First-principles data

Calculations on the (001) face of tetragonal titanium gallium carbide (Ti6Ga2C) (space group P4/mmm, No. 123) with the study of adsorption in HSE06+D4 (starting from r2SCAN's structures) yield a HSE06+D4 adsorption energy of hydrogen of -1.33 eV.

With the study of a defect (r2SCAN, against HSE06's band edges, with one trapped carrier's self-interaction removed), we obtain for a substitutional Ca impurity at the Sc site in rhombohedral scandium(III) oxide (space group R-3c, No. 167) a defect formation energy at mid-gap under the most favorable growth conditions of 0.28 eV.

Calculations on the monoclinic barium bromosilicate (110) surface (space group C2/c, No. 15) with r2SCAN+rVV10 yield an electron affinity Eea calculated with a semilocal XC functional of 1.09 eV and a semi-local DFT ionization potential (IP) of 6.17 eV.

With r2SCAN+U, we obtain for Bi7Cu16VO32 (space group C2) a ρ of 8.02 g cm⁻³, a signed distance to the hull of all other phases (positive above) of 74 meV atom⁻¹ and a DOS(EF) of 0.15 per eV per atom.